Within r²SCAN, Mo incorporated on the Hf sublattice (MoHf) (next to 6 N) in Hf2NbCN2 (space group No. 156) (1-in-8 replacement) is found to have a substitution energy of 3.1 eV.
Within PBE0@PBE, a 2D form of Ga2TeSe (space group No. 164) (3 ML) (remark: doubtful) is found to have an electron affinity of 3.4 eV.